Computed values

r2SCAN+U gives Mn2SbO6 [Cm] a maximum local magnetic moment of 3.39 μ_B, a saturation magnetisation μ_0M_s of 0.80 T and a min(E_non-FM) − EFM of 1.5 meV per magnetic atom.
effective-mass theory with HSE06 parameters predicts that InP containing 1×10¹⁵ cadmium atoms per cm³ and subjected to +0.5% strain has a root-mean-square radius of 2.51 nm.